| crystal | space group | theory | density of states N(E) averaged over approximately E_F ± 0.4 eV [states/eV per atom] |
|---|---|---|---|
| TiNbW₂N₄ | Amm2 | MS-PBEl | 0.274 |